DFT results

We ran r2SCAN+rVV10 on a gain peak (mostly the antisymmetric C-H stretch of CH3 bonded to Ga) in the infrared difference spectrum (after less before, reacting groups only, field normal to the surface, 20 cm-1 line width) of the step GaMe3 → GaMe2* + Me* on Ru(0001) with no preadsorbed species (A_cell = 1.0 nm²) (remark: such values missed their lab check in r2SCAN+rVV10; the product may have lower forms) and found that its harmonic normal-mode frequency is 3112 cm-1. When the band of the torsion of OH bonded to Si (mixed with the bend of OH bonded to two Zn; bend of OH bonded to Ga and In; one mode per cell) at the reacting site after the step O-SiH3* + H2O → O-SiH2(OH)* + H2 (earlier: SiH3(NiPr2) binds at O-H and loses NiPr2 as HNiPr2) on a-InGaZnO4 surface at a coverage of 6.9 OH/nm² (A_cell = 1.2 nm²) is calculated with r2SCAN+rVV10 (remark: such values missed their lab check in r2SCAN+rVV10; one small patch, and a learned potential made the glass; the product may have lower forms), the harmonic normal-mode frequency is 860 cm-1 and the harmonic frequency with H replaced by D is 645 cm-1. When the band of the Si-H stretch of SiH bonded to Ge and two Si (2 modes per cell) at the reacting site after the step Si2H6(g) → Si2H5* + H* (at two bonded surface atoms (bare Si and bare Ge)) on otherwise H-covered Si(110) (1.3 nm² cell) is calculated with DFT (PBEsol) (remark: the product may have lower forms), the intensity-weighted harmonic frequency ΣI_iω_i/ΣI_i is 2082 cm-1. When the Al_Ge–N_Ge complex in Ge (at the measured lattice, charge 0, C3v symmetry, local vibrational mode: the highest of 4, shared by the defect's N and Al) is calculated with RPBE, the harmonic frequency calculated in the 64-atom host supercell with one k-point is 514 cm-1. We ran RPBE at r2SCAN's lattice on the Li_Ga–N_O complex in β-Ga2O3 (C2/m) (charge +2, at a 3-fold site of O and a 4-fold site of Ga, C1 symmetry, local vibrational mode: the highest of 3) (remark: its lab check passed, but had no case like this) and found that its harmonic frequency calculated in the 80-atom host supercell with one k-point is 1084 cm-1. When the Mg_In–H_i complex in InP (charge 0, C3v symmetry, local vibrational mode: the 6th highest of 8, 2-fold degenerate, in a phonon gap) is calculated with r2SCAN meta-GGA (remark: its lab check passed, but had no case like this; the cell may be too small), the mode frequency (harmonic) is 272 cm-1. When the band of the skeletal bend at CH bonded to two C and Ru (the lower in wavenumber of 2 such; 2 modes per cell) at the reacting site after the step RuCp2 → Ru(C5H5)* + C5H5* on bare W(110) (1.1 nm² cell) is calculated with rev-vdW-DF2 (remark: such values missed their lab check in r2SCAN+rVV10; the product may have lower forms), the intensity-weighted harmonic frequency ΣI_iω_i/ΣI_i is 566 cm-1. When the band of the torsion of OH bonded to Hf (one mode per cell) at the reacting site before the step Hf-O-H* + SiMe3(NMe2) → Hf-O-SiMe3* + HNMe2 (earlier: HfCl4 binds at O-H and loses Cl as HCl, then H2O replaces the grafted group's Cl with OH, releasing HCl (three times)) on hydroxylated α-cristobalite SiO2(101) (single silanols, 4.9 OH/nm²) (A_cell = 1.6 nm²) is calculated with rev-vdW-DF2 (remark: such values missed their lab check in r2SCAN+rVV10; less sure, as it couples to atoms that were held), the harmonic normal-mode frequency is 439 cm-1. We ran RPBE at r2SCAN's lattice on Al on Ga's site in wurtzite GaN (P63mc) (charge 0, C3v symmetry, local vibrational mode: the 2nd highest of 2, in a phonon gap) (remark: its lab check passed, but had no case like this) and found that its mode frequency (harmonic) is 381 cm-1. When the Ge_Zr–Si_Zr complex in m-ZrO2 (charge 0, C1 symmetry, local vibrational mode: the 2nd highest of 2, mainly a stretch of O-Si) is calculated with r2SCAN meta-GGA (remark: its lab check passed, but had no case like this), the mode frequency (harmonic) is 875 cm-1, the harmonic frequency with the defect's ²⁸Si replaced by ³⁰Si is 867 cm-1 and the harmonic wavenumber after ¹⁶O → ¹⁸O isotopic substitution of one oxygen atom 1.65 Å from the defect's silicon is 850 cm-1. When the band of the antisymmetric C-H stretch of CH3 bonded to Ga (4 modes per cell) at the reacting site after the step GaMe3 → GaMe2* + Me* on Ir(111) with no preadsorbed species (A_cell = 1.0 nm²) is calculated with DFT (PBEsol) (remark: such values missed their lab check in r2SCAN+rVV10; the product may have lower forms), the intensity-weighted harmonic frequency ΣI_iω_i/ΣI_i is 3053 cm-1. We ran rev-vdW-DF2 on the band of the bend of SiH bonded to three Mo (the lower in wavenumber of 2 such; 2 modes per cell) at the reacting site after the step Si2H6 → SiH3* + SiH3* on Mo(110) with no preadsorbed species (A_cell = 1.1 nm²) (remark: such values missed their lab check in r2SCAN+rVV10; the product may have lower forms) and found that its intensity-weighted harmonic frequency ΣI_iω_i/ΣI_i is 515 cm-1. We ran DFT (PBEsol) on the band of the rock of CH3 bonded to Si (mixed with the bend of OH bonded to Al; the higher in wavenumber of 2 such; 4 modes per cell) at the reacting site after the step O-H* + SiMe3(NMe2) → O-SiMe3* + HNMe2 on OH/H-terminated AlN(10-10) (one OH on each surface Al, one H on each surface N) (A_cell = 0.9 nm²) (remark: the product may have lower forms) and found that its intensity-weighted harmonic frequency ΣI_iω_i/ΣI_i is 840 cm-1. When Be on Al's site next to a vacancy of As in zinc-blende AlAs (F-43m) (charge 0, C3v symmetry, local vibrational mode: the 2nd highest of 2, in a phonon gap) is calculated with HSE06 at r2SCAN's lattice (remark: its lab check passed, but had no case like this), the harmonic frequency calculated in the 64-atom host supercell with one k-point is 293 cm-1. When the In_Sn–N_O complex in alpha-SnO (P4/nmm) (charge 0, Cs symmetry, local vibrational mode: the highest of 2) is calculated with RPBE at r2SCAN's lattice (remark: its lab check passed, but had no case like this), the mode frequency (harmonic) is 566 cm-1. We ran r2SCAN meta-GGA on the Ga_In–Si_In complex in bixbyite In2O3 (charge +1, C1 symmetry, local vibrational mode: the 4th highest of 4 found about its light atoms) (remark: its lab check passed, but had no case like this) and found that its mode frequency (harmonic) is 694 cm-1 and its harmonic frequency with the defect's ²⁸Si replaced by ³⁰Si is 690 cm-1. We ran r2SCAN+rVV10 on the band of the torsion of CH3 bonded to Si (mixed with the motion of the slab's own bonds; the higher in wavenumber of 2 such; one mode per cell) at the reacting site after the step SiMe3Cl → SiMe3* + Cl* on adsorbate-free (0001) surface of the α polymorph of Al2O3 (A_cell = 1.4 nm²) (remark: such values missed their lab check in r2SCAN+rVV10; other bonds also changed, which the equation doesn't show; the product may have lower forms; less sure, as it couples to atoms that were held) and found that its harmonic normal-mode frequency is 402 cm-1 and its harmonic frequency with H replaced by D is 307 cm-1. When the N_O–N_O complex in ZnO (charge -1, Cs symmetry, local vibrational mode: the 2nd highest of 3, shared by the defect's N and N) is calculated with r2SCAN meta-GGA (remark: its lab check passed, but had no case like this; may lie within the host's longitudinal optical band), the mode frequency (harmonic) is 603 cm-1. When the band of the antisymmetric N-H stretch of weakly hydrogen-bonded NH2 bonded to Hf and Si (the higher in wavenumber of 2 such; one mode per cell) at the reacting site after the step N-H* + N-HfCl3* → (N)2HfCl2* + HCl (earlier: HfCl4 binds at N-H and loses Cl as HCl) on (0001) face of beta-Si3N4 carrying 6.0 NH2 sites and 6.0 NH sites per nm² (A_cell = 1.5 nm²) is calculated with r2SCAN+rVV10 (remark: such values missed their lab check in r2SCAN+rVV10; the product may have lower forms), the harmonic normal-mode frequency is 3544 cm-1 and the harmonic frequency with H replaced by D is 2605 cm-1. When a gain peak (mostly the symmetric C-H stretch of CH3 bonded to Si; the higher in wavenumber of 2 such) in the infrared difference spectrum (after less before, reacting groups only, field normal to the surface, 20 cm-1 line width) of the step SiMe3Cl → SiMe3* + Cl* on clean monoclinic HfO2(-111) surface (A_cell = 1.3 nm²) is calculated with r2SCAN+rVV10 (remark: such values missed their lab check in r2SCAN+rVV10; the product may have lower forms), the harmonic normal-mode frequency is 3013 cm-1. When the B_C–O_C complex in β-SiC (3C polytype, charge +1, Cs symmetry, local vibrational mode: the only one, mainly a stretch of Si-B) is calculated with PBEsol at r2SCAN's lattice (remark: may lie within the host's longitudinal optical band), the mode frequency (harmonic) is 948 cm-1. We ran rev-vdW-DF2 on the band of the antisymmetric Ag-N stretch of N bonded to two Ag and two C (mixed with the torsion of CH3 bonded to N; skeletal bend at N bonded to two Ag and two C; one mode per cell) at the reacting site after the step SiMe3(NMe2) → SiMe3* + NMe2* on Ag(111) with no preadsorbed species (A_cell = 1.2 nm²) (remark: such values missed their lab check in r2SCAN+rVV10; the product may have lower forms) and found that its harmonic normal-mode frequency is 339 cm-1. When the As_Ge–Si_Ge complex in rutile GeO2 (P42/mnm) (charge -1, C2v symmetry, local vibrational mode: the only one, in a phonon gap) is calculated with RPBE at r2SCAN's lattice (remark: its lab check passed, but had no case like this; may lie within the host's longitudinal optical band), the mode frequency (harmonic) is 482 cm-1. When As on C's site next to interstitial C in C (Fd-3m) (charge -1, Cs symmetry, local vibrational mode: the highest of 5 found about its light atoms, mainly a stretch of C-C) is calculated with HSE06 at r2SCAN's lattice (remark: the defect has a further local mode, which wasn't calculated), the mode frequency (harmonic) is 1870 cm-1. We ran r2SCAN+rVV10 on the band of the symmetric Si-C stretch of CH3 bonded to Si (one mode per cell) at the reacting site after the step SiMe3(NMe2) → SiMe3* + NMe2* on bare InAs(110) (A_cell = 1.6 nm²) (remark: the product may have lower forms) and found that its harmonic normal-mode frequency is 626 cm-1 and its harmonic frequency with H replaced by D is 562 cm-1. We ran r2SCAN meta-GGA on the Mg_Ti–H_i complex in tetragonal SrTiO3 (charge -1, Cs symmetry, local vibrational mode: the 2nd highest of 3, a bend or wag of H across its bond to O) (remark: the perfect host has unstable modes in r2SCAN) and found that its mode frequency (harmonic) is 987 cm-1 and its ω_harm (²⁶Mg substituted for ²⁴Mg at the defect Mg) is 986 cm-1. When the Be_Ga–V_Ga complex in GaAs (charge -1, Cs symmetry, local vibrational mode: the 3rd highest of 3) is calculated with PBEsol at r2SCAN's lattice (remark: the ground state's spin is unsure), the harmonic frequency calculated in the 64-atom host supercell with one k-point is 451 cm-1.